- W2O3(PO4)2 (Pnnm): r²SCAN ⟨V_Bader⟩(W) 8.9 Å3, ⟨V_Bader⟩(P) 2.7 Å3, ⟨V_Bader⟩(O) 15.1 Å3
- Y3Mg2AgAu2In (Amm2): r²SCAN C44 30.9 GPa, C55 50.2 GPa, C66 44.6 GPa
- TiTaGeC (P-6m2): r²SCAN mean net atomic charge of Ti from Bader analysis 1.53 e, mean net atomic charge of Ta from Bader analysis 1.45 e, mean net atomic charge of Ge from Bader analysis -0.97 e, mean net atomic charge of C from Bader analysis -2.01 e
- C10H18N2NiO8 (P2_1/c): r2SCAN+rVV10 E_above_hull 180 meV per atom, cohesive energy of the solid 4.53 eV per atom, ρ 1.69 g/cc
- CoSn3 (P21/m): r²SCAN ⟨V_Bader⟩(Co) 14.3 Å3, ⟨V_Bader⟩(Sn) 24.6 Å3
- Zr2C (P-3m1): r²SCAN mean ε2 over 800–2500 nm (interband only, no Drude term) 31
- Ca4Pd2N (I4/mmm): r²SCAN hyperbolic spectral bandwidth Δ(ħω) 0.00 eV, mean ε2 over 800–2500 nm (interband only, no Drude term) 5.2
- C6H10F6N2Si (P2/c): r2SCAN+rVV10 shifted to the HSE06 gap photon energy hν at the 1 per micron onset of direct absorption 5.48 eV, theoretical energy difference ΔE (absorption onset minus band gap) 0.02 eV, photon energy hν at the 10 per micron onset of direct absorption 5.54 eV, α_dir(589 nm) 0.00 per μm, maximum theoretical PV efficiency for a 0.5-micrometer-thick absorber (direct absorption only) 0.0 %
- ordered YGa1.5Al1.5 (Pmmm): r²SCAN real part of the relative permittivity at 633 nm -0.64, imaginary part of the dielectric function at 633 nm 44
- LaAu2Sn (P63/mmc): r²SCAN La 5d projected DOS at the Fermi level (states/eV per La atom) 0.76, La 4f projected DOS at the Fermi level (states/eV per La atom) 0.078, Au 5d projected DOS at the Fermi level (states/eV per Au atom) 0.10, Sn 5s projected DOS at the Fermi level (states/eV per Sn atom) 0.049, Sn 5p projected DOS at the Fermi level (states/eV per Sn atom) 0.66
- Mg5RhAu2In2 (P4/mbm): r²SCAN reflectance at 450 nm 70 %, reflectance at 550 nm 75 %, reflectance at 633 nm 75 %, reflectance at 650 nm 75 %
- Ce2NSCl2 (Pmc2_1): r2SCAN+rVV10 theoretical E_gap 0.00 eV